When Fe₃CoPtNi(112̄0) surface [No. 156] (film thickness 4.0 Å) is calculated with EAM (force field), the surface energy γ is 2.2 J/m².
When the (110) surface of Hf6Al2CN [C2/m] (6.3 Å film) is calculated with PET-MAD-S 1.6 (machine-learned potential), the surface energy γ is 2.3 J/m².